crystal	symmetry	case	functional	result
(010)-oriented ordered Sn0.4Ge0.6Se0.8Te0.2 surface	Cm	6.1-Å-thick slab	HISS+SOC	calculated band gap 1.18 eV
Ni2MgAsO6	R3	silicon replacing arsenic (Si_{As}), 1 out of 4	GGA-PBEsol	substitution energy -4.05 eV